First-principles data

1. tetragonal RhTi₅Sb₂ (I4/mcm, tetragonal), (101)-oriented surface, t_film = 11.5 Å: DFT-r2SCAN work function 3.8 eV
2. LaRh2P2 (P4/nmm), (100) surface, 8.3 Å film: DFT-PBEsol work function 4.0 eV
3. tetragonal In₃Ru (P4₂/mnm, tetragonal), (100)-oriented surface, t_film = 14.0 Å: vdW-DF2 work function 4.0 eV
4. rhombohedral Ti₄C₃Bi (R3̄m, rhombohedral), (112̄0)-oriented surface, t_film = 4.7 Å: DFT-PBEsol work function 3.9 eV
5. orthorhombic Mo₃Ti₂Si₃ (Ibam, orthorhombic), (100)-oriented surface, t_film = 9.6 Å: DFT-HSE06 work function 4.0 eV
6. tetragonal SnAlS₂ (I4/mcm, tetragonal), (100)-oriented surface, t_film = 3.9 Å: DFT-HSE06 work function 5.0 eV
7. tetragonal Zr₈La (I4/mmm, tetragonal), (001)-oriented surface, t_film = 6.8 Å: DFT-PBEsol work function 3.5 eV
8. tetragonal ordered Sr₁.₅Ca₀.₅Zn (P4/mmm, tetragonal), (110)-oriented surface, t_film = 8.2 Å: DFT-HSE06 work function 2.7 eV
9. ordered GaTe₀.₅S₀.₅, Cd_Ga defect (next to 1 Ga, 1 S and 2 Te) in a sheet, 1 of 16 replaced: r²SCAN+D4 work function 5.6 eV
10. rhombohedral CoIr₃Ru₃ (R3m, rhombohedral), (112̄0)-oriented surface, t_film = 6.7 Å: DFT-PBEsol work function 4.6 eV
11. Zr₂Ge, (100) film, thickness t ≈ 10 Å: DFT-HSE06 work function 3.7 eV
12. AgPt₄, (101) film, ~10 Å slab cut parallel to {531} of the cubic parent structure, with Rh occupying the outermost Pt sites: HISS (remark: doubtful) work function 4.5 eV